DFT results

KEuHfWO₆ in F4̄3m, at 3 GPa
functional: MACE-MPA-0 (machine-learned potential)
volume per atom: 13.4 Å3/atom

ZrTi3O8 in C222, +0.5% uniaxial strain along [010]
functional: rigid-ion Morse (force field)
volume per atom: 12.2 Å3/atom